First-principles data

1. LiH2PO4 (Cc): r²SCAN magnetic moment 0.00 μB/atom
2. Nb<sub>2</sub>MoO<sub>7</sub> (I-4m2): r²SCAN (remark: the magnetic order is undecided) magnetic moment 0.19 μB/atom
3. Th3Al3Si (Imm2): GGA-PBEsol magnetic moment 0.00 μB/atom
4. Pt<sub>2</sub>In<sub>3</sub>Ga (P4<sub>2</sub>/mcm): r²SCAN+rVV10 magnetic moment 0.00 μB/atom